DFT results

gaseous GaH2Me, name: dihydrido(methyl)gallium; ωB97M-V//ωB97X-D3(BJ) (remark: not checked against measurements); adiabatic ionization energy 9.32 eV; adiabatic electron affinity 0.05 eV; anion vertical detachment energy 0.70 eV
gaseous InHI, name: hydridoiodoindium; ωB97X-D3(BJ); harmonic wavenumber (mode 1 of 3 in ascending order) 211 cm-1; harmonic wavenumber (mode 2 of 3 in ascending order) 430 cm-1; harmonic wavenumber (mode 3 of 3 in ascending order) 1636 cm-1
adsorbed HCHO on the hydroxylated (-111) surface of monoclinic ZrO2, with 4.5 bridging OH groups per nm², molecularly adsorbed at 0.75 per nm²; RPBE-D3//r²SCAN+rVV10 (remark: not checked against measurements; a bond of the surface opens); adsorption energy (negative if bound) -1.14 eV
a 5-atom Co cluster on TiN(111), with a full layer of O in the places of the next N, lowest flat-lying form; r²SCAN+rVV10 (remark: an idealized termination); shortest Co-Co distance within the cluster 2.17 Å; shortest distance to a surface O atom 1.88 Å; net Bader charge on the cluster 1.95 e; net Hirshfeld spin moment on the cluster 11.4 μB; adhesion energy against the free cluster frozen in this shape (positive if bound) 5.35 eV